1. TiS2Br2 [C2/m]: HSE06+D3 computed minimum direct band gap 2.025 eV
2. CoPd5 [C2/m]: MS2 magnetic moment per atom 0.68 μB/atom
3. C2N4O4Te3 [C2/c], -2.4% strain applied along the [010] axis: r2SCAN+D3(BJ) E_strained − E_unstrained 1.725 meV per atom, applied uniaxial stress (σ > 0 for tension) -1.367 GPa
4. TiPt2Al [Fm-3m]: HSE near-Fermi-level density of states (DOS, window half-width ≈ 0.2 eV) 0.596 states/eV per atom, avg. Fermi velocity vF 5.304 10⁵ m/s
5. Ti2W3Ni [C2]: r²SCAN minimum first-shell distance around Ti 2.612 Å, distance from Ti to its farthest first-shell neighbor 3.044 Å
6. Cs4RbKP2 [P-62m]: PET-OMat-S (machine-learned potential) compression modulus 11 GPa
7. RuCo3GeSi3 [R3], -2% biaxial strain in the (0001) plane: GGA-PBEsol V/N 11.3 A^3/atom
8. MgPtF6 [P-31c]: SevenNet-0 (machine-learned potential) isotropic shear modulus μ (Hill approximation) 24.22 GPa, E_VRH 60.12 GPa, elastic tensor component C11 56.15 GPa, elastic tensor component C12 20.39 GPa, elastic tensor component C13 30.86 GPa, elastic tensor component C33 84.12 GPa
9. CoAu5In2Bi2 [P3m1]: r²SCAN (remark: doubtful) near-Fermi-level density of states (DOS, window half-width ≈ 0.2 eV) 0.421 states/eV per atom
10. Ca2OF2 [P-3m1]: HSE compression modulus 86 GPa
11. CaLaIrPt [Amm2]: PBEsol+SOC computed band gap 0.00 eV
12. ZrV2C [Cmcm], ε_biax = +1.2% in the (010) plane: PET-OMat-S (machine-learned potential) E_strained − E_unstrained 3.860 meV per atom, average in-plane stress (σxx + σyy)/2 (tensile > 0) 4.012 GPa
13. TiTaFeCo [F-43m], -3% biaxial strain in the (001) plane: GGA-PBEsol magnetic moment per atom 0.24 μB/atom
14. YAgAl [C2/m]: r²SCAN compression modulus 81 GPa
15. ZnCu4In [F-43m], at the lattice parameters of MgCu4In: r²SCAN mean nearest-neighbour distance 2.608 Å, mean distance between the zinc site and the 16 closest atoms 2.929 Å
16. In2CuMnS4 [Pmm2]: HSE maximum spin magnetic moment on a single atom 4.323 μB